{"formula": "BaZnMgTe3", "sg": "Cmcm", "xc": "DD-PBE0", "calculated energy gap [eV]": 1.00}
{"formula": "MgIn2SiO6", "sg": "R3", "xc": "B3LYP", "calculated energy gap [eV]": 4.39}
{"formula": "Pb4MgS5", "sg": "R-3m", "case": "on the lattice of Pb4CdS5", "xc": "DFT-HSE06", "calculated energy gap [eV]": 0.94}
{"formula": "EuMoCoP2", "sg": "I-4m2", "xc": "DFT-r2SCAN", "remark": "doubtful: it relaxed to a cell whose proportions differ from the given one's by over 8%", "calculated energy gap [eV]": 0.00}